First-principles data

DFT (PBEsol) gives CrPt5P in P4/mmm, #123 a density of states within about 0.4 eV of the Fermi energy of 0.732 states/eV per atom, a spin polarization ratio near the Fermi energy of 70.46 % and a max. atomic spin moment m_s of 3.023 μB.
DFT (PBEsol) predicts that a W substitutional on Au in B11 TiAu in P4/nmm, #129 (site fraction 1/16) has a density of states within about 0.4 eV of the Fermi energy of 0.718 states/eV per atom.
r2SCAN meta-GGA gives ScPd6Pb2 in P-62m, #189 a density of states within about 0.4 eV of the Fermi energy of 0.306 states/eV per atom, a Hill-averaged shear modulus G_H of 32.84 GPa, a polycrystalline Young's modulus (Hill) of 90.26 GPa, a C11 of 184.5 GPa, a C12 of 109.2 GPa and a C13 of 95.01 GPa.
TPSS gives Ti2CrGa2 in P4/mbm a density of states within about 0.4 eV of the Fermi energy of 0.840 states/eV per atom, a spin polarization ratio near the Fermi energy of -35.58 % and a max. atomic spin moment m_s of 2.416 μB.